crystal  symmetry  method  remark  result
SnPb4Se4Te  R3m  optB86b-vdW  doubtful: the gap is so narrow that the bands may be inverted  directionally averaged hole effective mass (harmonic mean) 0.096 mₑ
SrInGeH  P3m1  r2SCAN  -  directionally averaged hole effective mass (harmonic mean) 0.181 mₑ
SrBe₂P₂  I4/mmm, #139  PBEsol  doubtful  directionally averaged hole effective mass (harmonic mean) 0.193 mₑ
Ba₄SiGeTe₄Se₄  Pm, #6  r2SCAN  doubtful  directionally averaged hole effective mass (harmonic mean) 0.435 mₑ
InAl4SbAs4  Imm2  PBEsol  -  directionally averaged hole effective mass (harmonic mean) 0.186 mₑ; Voigt–Reuss–Hill shear modulus 34.02 GPa; E_VRH 86.77 GPa; Poisson's ratio (Voigt–Reuss–Hill average) 0.276; empirical Vickers hardness estimate 5.136 GPa
LiSbSe₂  R3̄m, #166  MS0  -  directionally averaged hole effective mass (harmonic mean) 0.735 mₑ
Zn2Ge2P3As  C2  r2SCAN  -  directionally averaged hole effective mass (harmonic mean) 0.207 mₑ
KGaS₃  Cmc2₁, #36  r2SCAN  -  directionally averaged hole effective mass (harmonic mean) 1.059 mₑ
Cd₂HgSSe₂  Cmc2₁, #36  r²SCAN+D3(BJ)  -  directionally averaged hole effective mass (harmonic mean) 0.230 mₑ
Sr₃GeO  Imma, #74  mTASK  -  directionally averaged hole effective mass (harmonic mean) 0.220 mₑ
YAgTe₂  P3̄m1, #164  LDA  doubtful: the gap is so narrow that the bands may be inverted  directionally averaged hole effective mass (harmonic mean) 0.180 mₑ
Au₃NbSeS₂Te  Cm, #8  r2SCAN  -  directionally averaged hole effective mass (harmonic mean) 0.435 mₑ; max. Γ phonon freq. (computed cell) 377.9 cm^-1; ΔE_mix vs. R3m Au₃NbSe₃Te and R3m Au₃NbS₃Te -1.359 meV/atom
Cs₂Ag₂Cd₂Te₃Se  C2, #5  PBEsol  -  directionally averaged hole effective mass (harmonic mean) 0.381 mₑ; Voigt–Reuss–Hill shear modulus 10.09 GPa; E_VRH 26.59 GPa; Poisson's ratio (Voigt–Reuss–Hill average) 0.317; speed of sound (longitudinal, polycrystalline) 2.462 km s⁻¹
magnesium ditantalate  C2/m, #12  PBEsol  doubtful  directionally averaged hole effective mass (harmonic mean) 2.893 mₑ
Ga₃PAsSb  C222₁, #20  PBEsol  -  directionally averaged hole effective mass (harmonic mean) 0.098 mₑ; Voigt–Reuss–Hill shear modulus 41.30 GPa; E_VRH 102.7 GPa; Poisson's ratio (Voigt–Reuss–Hill average) 0.243; empirical Vickers hardness estimate 6.237 GPa
Hf₂GeSiO₈  Cmm2, #35  PBEsol  -  directionally averaged hole effective mass (harmonic mean) 2.004 mₑ; Voigt–Reuss–Hill shear modulus 126.5 GPa; E_VRH 321.4 GPa; Poisson's ratio (Voigt–Reuss–Hill average) 0.271; speed of sound (longitudinal, polycrystalline) 7.198 km s⁻¹
Mg₂SrBr₆  P6̄2m, #189  PBEsol  -  directionally averaged hole effective mass (harmonic mean) 0.697 mₑ
Hg₃MgS₄  P4̄3m, #215  r2SCAN  -  directionally averaged hole effective mass (harmonic mean) 0.267 mₑ
barium aluminum niobate  P4/mmm, #123  r2SCAN  doubtful  directionally averaged hole effective mass (harmonic mean) 1.445 mₑ
BiSbSTe₂  P2/m, #10  SCAN  doubtful: the gap is so narrow that the bands may be inverted  directionally averaged hole effective mass (harmonic mean) 0.124 mₑ
LuCdPO  R3̄m, #166  PBEsol  -  directionally averaged hole effective mass (harmonic mean) 0.401 mₑ; Voigt–Reuss–Hill shear modulus 49.75 GPa; E_VRH 127.9 GPa; C11 159.1 GPa; C12 74.31 GPa
Li₂ZnSiSe₂S₂  C2, #5  PBEsol  -  directionally averaged hole effective mass (harmonic mean) 0.884 mₑ; Voigt–Reuss–Hill shear modulus 18.97 GPa; E_VRH 49.59 GPa; Poisson's ratio (Voigt–Reuss–Hill average) 0.307; speed of sound (longitudinal, polycrystalline) 4.531 km s⁻¹
Al2STe2  Imm2  HISS  doubtful  directionally averaged hole effective mass (harmonic mean) 0.568 mₑ
CaAl4As4Se  R3m  PBEsol  -  directionally averaged hole effective mass (harmonic mean) 0.297 mₑ
Sc₂CaSnO₆  R3, #146  LDA  -  directionally averaged hole effective mass (harmonic mean) 2.781 mₑ
MgSb₂  I4₁22, #98  HSE12s  -  directionally averaged hole effective mass (harmonic mean) 0.227 mₑ; Voigt–Reuss–Hill shear modulus 15.47 GPa; E_VRH 40.01 GPa; C11 39.86 GPa; C12 29.60 GPa; C13 22.61 GPa
ThSeF₂  Pmmn, #59  r2SCAN  -  directionally averaged hole effective mass (harmonic mean) 0.519 mₑ
Rb₃I₂Cl  Cmcm, #63  PBEsol  -  directionally averaged hole effective mass (harmonic mean) 1.277 mₑ; Voigt–Reuss–Hill shear modulus 5.44 GPa; E_VRH 14.08 GPa; max. Γ phonon freq. (computed cell) 102.8 cm^-1; ΔE_mix vs. P63/mmc RbI and P63/mmc RbCl 18.81 meV/atom; Poisson's ratio (Voigt–Reuss–Hill average) 0.295
Ca6ZrSe8  Fm-3m  PBEsol  -  directionally averaged hole effective mass (harmonic mean) 0.462 mₑ; Voigt–Reuss–Hill shear modulus 29.97 GPa; E_VRH 73.76 GPa; C11 101.5 GPa; C12 17.72 GPa
Pb₃CdSe₄  C2/m, #12  LDA  -  directionally averaged hole effective mass (harmonic mean) 0.198 mₑ; Voigt–Reuss–Hill shear modulus 27.55 GPa; E_VRH 71.98 GPa; Poisson's ratio (Voigt–Reuss–Hill average) 0.306; speed of sound (longitudinal, polycrystalline) 3.417 km s⁻¹
Ga₂TeSe  Pm, #6  MS-B86bl  -  directionally averaged hole effective mass (harmonic mean) 0.172 mₑ
LiNaNb₂S₆  Pmm2, #25  r2SCAN  doubtful  directionally averaged hole effective mass (harmonic mean) 1.773 mₑ